Calculated properties

At the r²SCAN level, a Zn atom (bonded to 4 O; 2.66 Å from the defect) at an O vacancy holding one H (charge +1; as H on metal; the missing O was bonded to 3 In and 1 Zn; nearest metals In at 2.1 Å, In at 2.1 Å, In at 2.5 Å, Zn at 2.7 Å and Ga at 3.1 Å) in a-InGaZnO₄ obtained at a quenching rate of 3 K ps⁻¹ (remark: such values missed their lab check; a learned potential made the glass) shows a C_Q(⁶⁷Zn) of 21.6 MHz and an electric field gradient asymmetry parameter of 0.66.